Calculated properties

## LiAlS$_2$ (space group #92)
DFT-HSE06 results
formation energy: -1.40 eV/atom

## Rb2NiPdF6 (space group Fm-3m)
r²SCAN+U results
density: 5.10 g/cm³

## Cs$_2$HgF$_4$ (space group #139)
DFT-HSE06 results
computed least direct gap: 5.29 eV

## NaBa2IrO6 (space group Fm-3m)
DFT-r2SCAN results
density: 6.86 g/cm³
energy above competing phases: -73 meV/atom
cohesive energy: 4.91 eV/atom
states at Fermi level: 0.58 per eV per atom

## ZrVP (space group Pnma)
DFT-PBEsol results
formation energy: -1.21 eV/atom

## GdNiSi (space group #62)
DFT-r2SCAN results
density: 7.83 g/cm³
energy above competing phases: 22 meV/atom
cohesive energy: 5.20 eV/atom
states at Fermi level: 0.63 per eV per atom

## CoCrI$_4$ (space group #7)
r²SCAN+U+rVV10 results
remark: the magnetic order is undecided
largest atomic moment: 3.73 μB
magnetisation: 0.06 T
lead of parallel spins over the best other order: -10 meV per magnetic atom

## Sr$_3$BiO$_3$Br$_3$ (space group #157)
HSEsol results
computed least direct gap: 4.48 eV
density: 4.37 g/cm³